We ran r²SCAN+rVV10 on antipolar orthorhombic (Pbca) ZrO2 with Se on 3.12% of the anion sites (unstrained Zr$_{32}$O$_{62}$Se$_2$ supercell) and found that its effective coordination number of Zr is 6.6, its mean bond length of Zr is 2.156 Å, its effective coordination number of O is 3.4, its mean bond length of O is 2.153 Å, its effective coordination number of Se is 3.9 and its mean bond length of Se is 2.610 Å.
When a TiO$_2$/ZrO$_2$ superlattice (rutile phase, (101) stacking) (2 cation layers alternating with 2, no applied stress, P21/c space group) is calculated with r²SCAN+rVV10 (remark: not checked against measurements), the effective coordination number of Zr is 6, the largest displacement of Zr from its ideal site is 0.11 Å and the largest displacement of O from its ideal site is 0.21 Å.
We ran r²SCAN+rVV10 on the 8-formula-unit perovskite BaZrO$_3$ cell containing 1 Al in place of Zr and 1 H on interstitial sites (configuration: lowest-energy found, stress: none, space group: Pm) (remark: not checked against measurements; its symmetry isn't settled) and found that its effective coordination number of Zr is 5.9, its largest displacement of Zr from its ideal site is 0.13 Å, its mean bond length of Al is 1.982 Å, its shortest bond of Al is 1.874 Å, its effective coordination number of Al is 5.7 and its largest displacement of Al from its ideal site is 0.18 Å.